Computed values

r²SCAN+rVV10 shifted to the HSE06 gap gives RbTlPbBr6 in P312 a calculated onset above band gap of 0.35 eV, an onset of direct absorption at 10 per μm of 3.37 eV, a direct absorption at 589 nm of 0.00 per μm and an efficiency of an ideal solar cell 0.5 μm thick by direct absorption of 6.8 %.
r²SCAN+rVV10 shifted to the HSE06 gap predicts that GdPoAt in Pmmn has a calculated onset above band gap of 0.43 eV, an onset of direct absorption at 10 per μm of 2.43 eV, a direct absorption at 589 nm of 1.7 per μm and an efficiency of an ideal solar cell 0.5 μm thick by direct absorption of 16.9 %.
r²SCAN+rVV10 shifted to the HSE06 gap gives Rb2AgSb in Cmcm a calculated onset above band gap of 0.51 eV, an onset of direct absorption at 10 per μm of 2.44 eV, a direct absorption at 589 nm of 0.50 per μm and an efficiency of an ideal solar cell 0.5 μm thick by direct absorption of 16.5 %.
r²SCAN shifted to the HSE06 gap gives KZnPuO5 in C2/c a calculated onset above band gap of 0.16 eV, an onset of direct absorption at 10 per μm of 3.10 eV, a direct absorption at 589 nm of 0.00 per μm and an efficiency of an ideal solar cell 0.5 μm thick by direct absorption of 5.6 %.
r²SCAN+rVV10 shifted to the HSE06 gap gives LiTlSnS2 in C2/m a calculated onset above band gap of 0.02 eV, an onset of direct absorption at 10 per μm of 2.04 eV, a direct absorption at 589 nm of 12 per μm and an efficiency of an ideal solar cell 0.5 μm thick by direct absorption of 28.3 %.
r²SCAN+rVV10 shifted to the HSE06 gap gives RbNa2TlBr6 in R3 a calculated onset above band gap of 0.03 eV, an onset of direct absorption at 10 per μm of 2.89 eV, a direct absorption at 589 nm of 0.00 per μm and an efficiency of an ideal solar cell 0.5 μm thick by direct absorption of 8.4 %.
r²SCAN+U shifted to the HSE06 gap gives SrCrReO6 in P312 a calculated onset above band gap of 0.24 eV, an onset of direct absorption at 10 per μm of 3.00 eV, a direct absorption at 589 nm of 0.00 per μm and an efficiency of an ideal solar cell 0.5 μm thick by direct absorption of 8.0 %.
r²SCAN shifted to the HSE06 gap predicts that Rb2In3 in I4/mmm has a calculated onset above band gap of 0.20 eV, an onset of direct absorption at 10 per μm of 1.01 eV, a direct absorption at 589 nm of 78 per μm and an efficiency of an ideal solar cell 0.5 μm thick by direct absorption of 12.7 %.
r²SCAN shifted to the HSE06 gap gives LiPdF5 in C2/c a calculated onset above band gap of 0.27 eV, an onset of direct absorption at 10 per μm of 3.27 eV, a direct absorption at 589 nm of 0.00 per μm and an efficiency of an ideal solar cell 0.5 μm thick by direct absorption of 7.3 %.
r²SCAN shifted to the HSE06 gap + spin-orbit coupling predicts that NaPb2BiBr8 in P2/m has a calculated onset above band gap of 0.23 eV, an onset of direct absorption at 10 per μm of 2.69 eV, a direct absorption at 589 nm of 0.00 per μm and an efficiency of an ideal solar cell 0.5 μm thick by direct absorption of 11.8 %.
r²SCAN+rVV10 shifted to the HSE06 gap gives NaTlWS4 in P2_1/m a calculated onset above band gap of 0.29 eV, an onset of direct absorption at 10 per μm of 3.00 eV, a direct absorption at 589 nm of 0.00 per μm and an efficiency of an ideal solar cell 0.5 μm thick by direct absorption of 5.4 %.
r²SCAN shifted to the HSE06 gap predicts that TlC3H2S in P-1 has a calculated onset above band gap of 0.18 eV, an onset of direct absorption at 10 per μm of 2.83 eV, a direct absorption at 589 nm of 0.00 per μm and an efficiency of an ideal solar cell 0.5 μm thick by direct absorption of 10.9 %.
r²SCAN+rVV10 shifted to the HSE06 gap gives RbLaSe4 in P4/nbm a calculated onset above band gap of 0.79 eV, an onset of direct absorption at 10 per μm of 2.83 eV, a direct absorption at 589 nm of 0.00 per μm and an efficiency of an ideal solar cell 0.5 μm thick by direct absorption of 9.1 %.
r²SCAN+rVV10 shifted to the HSE06 gap gives CrTeBr in P3m1 a calculated onset above band gap of 1.21 eV, an onset of direct absorption at 10 per μm of 2.33 eV, a direct absorption at 589 nm of 0.00 per μm and an efficiency of an ideal solar cell 0.5 μm thick by direct absorption of 6.4 %.
r²SCAN+U+rVV10 shifted to the HSE06 gap gives TlMnFe2Br8 in Cm a calculated onset above band gap of 0.25 eV, an onset of direct absorption at 10 per μm of 2.56 eV, a direct absorption at 589 nm of 1.3 per μm and an efficiency of an ideal solar cell 0.5 μm thick by direct absorption of 20.8 %.
r²SCAN shifted to the HSE06 gap gives LaCuMnSe3 in P2_1/m a calculated onset above band gap of 0.39 eV, an onset of direct absorption at 10 per μm of 2.78 eV, a direct absorption at 589 nm of 1.9 per μm and an efficiency of an ideal solar cell 0.5 μm thick by direct absorption of 19.6 %.